We ran r²SCAN on a two-dimensional crystal of W2SSe3 (P2/m, #10) (1 layer) (remark: doubtful) and found that its ionization energy is 5.57 eV.

We ran HSE on the rh-indium(III) oxide (0001) surface (4.8 Å film) and found that its ionization energy is 6.54 eV. As measured, In2O3 (Ia-3) has an ionisation energy of 8.15 eV.

We ran GGA-PBE on the ScZnAlO4 (11-20) surface (R3m, #160) (6.4 Å film) and found that its ionization energy is 6.02 eV.

We ran HSE06@PBE on the CuPt-type InAlP2 (11-20) surface (6.1 Å film) and found that its ionization energy is 5.89 eV.

We ran HSE06@PBE on the AlB2N3 (010) surface (Cc, #9) (4.0 Å film) and found that its ionization energy is 6.76 eV.

When a two-dimensional crystal of BiSbSeTe2 (C2/m, #12) (2 layers) is calculated with PBE+D3(BJ), the ionization energy is 4.91 eV.

We ran r²SCAN+D3(BJ) on a sheet of 24H-CdI2 (P3m1) (1 layer) and found that its ionization energy is 6.64 eV.

When the (100) surface of GeSiO4 (Pmn21) (8.4 Å film) is calculated with GGA-PBE, the ionization energy is 6.76 eV.